First-principles data

We ran LAK on MgFBr (space group P6₃/mmc, no. 194) and found that its electron effective mass is 0.38 m₀.